First-principles data

Formula & Space group & Case & Functional & Result \\
\hline
LuScCoSi2 & C2/m & - & DFT (r2SCAN) & plasma frequency 1.98 eV; root-mean-square Fermi velocity 2.41 ×10⁵ m/s; figure of merit ρ0λ 33.6 ×10⁻¹⁶ Ω m²; plasma frequency along the direction where it is lowest 1.24 eV; Drude plasma energy (maximum over directions) 2.28 eV; product of bulk resistivity and mean free path (ρ0λ) along the optimal axis 25.8 ×10⁻¹⁶ Ω m² \\
C16H14INO & P21 & - & r2SCAN+rVV10 & mean atoms-in-molecules (AIM) charge on C 0.07 e; mean atoms-in-molecules (AIM) charge on H 0.10 e; mean atoms-in-molecules (AIM) charge on O -1.17 e; mean atoms-in-molecules (AIM) charge on N -1.33 e; mean atoms-in-molecules (AIM) charge on I 0.11 e \\
GdFeSb3 & Pbcm & 155Gd Mössbauer spectrum & DFT (r2SCAN) & average isomer shift relative to the SmPd3 source 0.63 mm/s \\
LuSnSbO6 & P312 & - & DFT (r2SCAN) & electron band mass 0.36 m₀ \\
Sr3CaRu2O9 & P21/c & - & DFT (r2SCAN) & pressure derivative of the band gap -5.2 meV/GPa; computed band-gap deformation potential dE_g/d ln V 0.71 eV; computed direct-gap volume deformation potential aV 0.64 eV; volume dependence of the magnetic moment, ∂ln m/∂ln V 0.39; bulk modulus under hydrostatic loading 138 GPa \\
Rb2CaNp3O12 & C2/m & - & DFT (r2SCAN) & Fermi-level density of states g(EF) in the presence of SOC 0.53 per eV per atom \\
TaP4S4Cl5 & P-1 & - & DFT (r2SCAN) & r2SCAN-calculated gap in the absence of spin-orbit effects 1.88 eV \\
tetragonal cesium pertechnetate & - & - & r2SCAN + SOC & energy separation of the spin-split valence bands 0.00 meV; linear spin-splitting coefficient for holes 0.00 eV Å; conduction-band spin splitting 0.00 meV; conduction band spin splitting parameter αc 0.00 eV Å \\
Ag2HgSiTe2Se2 & C2 & - & r2SCAN+rVV10 & electron band mass 0.15 m₀ \\
LaRhGeSi & P21/m & - & DFT (r2SCAN) & zz component of the Ge electric-field-gradient tensor in its principal axis system -10.1 ×10²¹ V/m²; asymmetry parameter of the electric field gradient at Ge 0.64; abs(CQ) for Ge 47.7 MHz; max. NQR freq. (Ge) 7.68 MHz; zz component of the Si electric-field-gradient tensor in its principal axis system -2.73 ×10²¹ V/m²; asymmetry parameter of the electric field gradient at Si 0.44 \\
ThCoGa4 & Cmcm & - & DFT (r2SCAN) & resistivity × MFP, worst axis 30.6 ×10⁻¹⁶ Ω m² \\
La2NiPd4Ga3 & P-4m2 & - & DFT (r2SCAN) & imaginary part of the dielectric constant due to interband transitions at 3 eV 8.6; imaginary part of the dielectric constant due to interband transitions at 5 eV 6.2 \\
C32H32N2O2 & P-1 & - & hybrid DFT (HSE06) & computed Eg 1.98 eV \\
Ca2CuGa3 & Cm & - & DFT (r2SCAN) & plasma frequency 4.07 eV; root-mean-square Fermi velocity 5.03 ×10⁵ m/s; figure of merit ρ0λ 17.3 ×10⁻¹⁶ Ω m²; plasma frequency along the direction where it is lowest 3.28 eV; Drude plasma energy (maximum over directions) 4.87 eV; product of bulk resistivity and mean free path (ρ0λ) along the optimal axis 12.4 ×10⁻¹⁶ Ω m² \\
BaCaSn & Pnma & - & DFT (r2SCAN) & electron effective mass me* along the b direction 0.15 m₀; conduction-band effective mass along c 0.54 m₀; a-axis electron effective mass 0.80 m₀ \\
Li3Y2PaTe6 & C2/m & - & r2SCAN+rVV10 & shortest Li–Te distance 3.00 Å; shortest Y–Te distance 3.08 Å; shortest Pa–Te distance 3.11 Å \\
MgHg3Te4 & I-42m & - & r2SCAN+rVV10 & bulk modulus 42 GPa \\
MnMo2S4 & C2/m & - & DFT (r2SCAN) & energy offset ΔE to the next same-spin valence band 0.01 eV \\
BaMnFeF7 & P21/c & - & r2SCAN+U & mean Mn spin magnetic moment including the spin polarization it induces 5 Bohr magnetons; mean Fe spin magnetic moment including the spin polarization it induces 5 Bohr magnetons \\
(NH4)2C8O4F4 & C2/m & - & r2SCAN+rVV10 & elastic shear modulus 9.9 GPa; Young's modulus 27.0 GPa; lateral contraction ratio ν 0.36; density 1.98 g/cm3; bulk modulus under hydrostatic loading 25.2 GPa; Ranganathan–Ostoja-Starzewski anisotropy index 9.3 \\
Cs2SrPu3O12 & R-3m & - & DFT (r2SCAN) & energy above hull (E_hull) 38 meV atom⁻¹; cohesion energy 5.19 eV/atom; density 6.43 g/cm3; ΔEf with SOC -2.668 eV/atom \\
CaPb4Te5 & I4/mmm & - & hybrid DFT (HSE06) & computed Eg 1.42 eV \\
Na2In2(HPO4)4·H2O & P-1 & - & hybrid DFT (HSE06) & computed Eg 5.99 eV \\
TiPt2 & Cmcm & - & DFT (r2SCAN) & real relative permittivity (n² − k²) at 633 nm 14; imaginary part of the dielectric function at 633 nm 22 \\
CrVF5 & C2/c & - & r2SCAN+U & bulk modulus 84 GPa \\
Hf3Ru3GeAs2 & P-62m & - & DFT (r2SCAN) & imaginary part of the dielectric constant due to interband transitions at 3 eV 21; imaginary part of the dielectric constant due to interband transitions at 5 eV 10 \\
Sr3Pt2Si4 & C2/m & - & DFT (r2SCAN) & elastic stiffness constant C46 -5.7 GPa \\
Ba3Mn3N5 & P-1 & - & DFT (r2SCAN) & cell volume per atom 17.1 Å^3/atom \\
Li4Al3Ge3O12Cl & P-43n & - & hybrid DFT (HSE06) & computed Eg 5.93 eV \\
Y4NiIn & F-43m & - & DFT (r2SCAN) & indium 5p occupation number per atom 2.5; normalized first moment of the occupied In 5p projected density of states about EF -2.11 eV \\
ordered Cs0.25K0.75Br & Cmmm & - & r2SCAN + SOC & energy separation of the spin-split valence bands 0.00 meV; linear spin-splitting coefficient for holes 0.00 eV Å; conduction-band spin splitting 0.00 meV; conduction band spin splitting parameter αc 0.00 eV Å \\
Rb3Nb6SBr17 & C2/c & - & hybrid DFT (HSE06) & computed Eg 0.83 eV \\